Calculations on a Co-on-Hf substitution in Ca6HfO8 in Fm-3m, cubic with r2SCAN with HSE06 band edges (remark: further charges may be stable) yield an unpaired-electron count n_unp at a net charge of +2 of 3, an unpaired-electron count n_unp at a net charge of +1 of 2, an unpaired-electron count n_unp at a net charge of 0 of 1, an unpaired-electron count n_unp at a net charge of -1 of 0.00, an unpaired-electron count n_unp at a net charge of -2 of 3 and an unpaired-electron count n_unp at a net charge of -3 of 2.
Calculations on ScSb3Te6 in R-3m, rhombohedral with r2SCAN+rVV10 yield an E_f of -0.45 eV per atom.
With r2SCAN+rVV10, we obtain for a (001)-oriented C2H7GdO8S surface in P-1, triclinic (H-terminated, with H beneath, from the bulk band edges) a conduction band minimum below the vacuum level of 2.26 eV.
Calculations on the lithium–tungsten anti-site defect pair in Li2W2O7 in P-1, triclinic (charge: 0) with r2SCAN yield a site-exchange energy for two neighboring atoms of 3.03 eV.
Calculations on a (001)-oriented Sr5Zr3F22 surface in P21212, orthorhombic (Sr-terminated, with Sr and 2 F beneath) with r2SCAN yield a change in distance of the outermost Sr atoms from the slab midplane on relaxation of -0.70 Å.
With r2SCAN, we obtain for a (001)-oriented ScFeSi surface in Pnma, orthorhombic (Sc-terminated, with Si beneath) a magnetization integrated within the sphere around each topmost Fe atom of 2.57 μB.
Calculations on a F-on-O substitution in V2O3(SeO4)2 in C2/c, monoclinic (site 8f at 0.15 0.12 0.91, in equilibrium with the phases into which the crystal would decompose) with r2SCAN with HSE06 band edges (remark: further charges may be stable) yield a formation energy E_f of the defect with charge +1 for a Fermi level at the top of the valence band of -1.86 eV and a formation energy E_f of the defect with charge 0 for a Fermi level at the top of the valence band of 0.56 eV.
With r2SCAN, we obtain for a complex of a Zn-on-Ga substitution and a Ga vacancy in alpha-GaN (remark: Zn_Ga–v_Ga(0) can rearrange into a lower defect; the host may rearrange around Zn_Ga–v_Ga(0); Zn_Ga–v_Ga can rearrange into a lower defect) a trap level Et − Ev (1-/0) of 0.41 eV.